First-principles data

Within DFT (PBE), Sc2TaNbN4 (P3m1) (P3m1 order with 30% unlike pairs) is found to have a mean density of states in a window of roughly ±0.4 eV centred on E_F of 0.123 states/eV per atom and an E − E(P-6m2 order, 40% unlike pairs) of 84.79 meV/atom.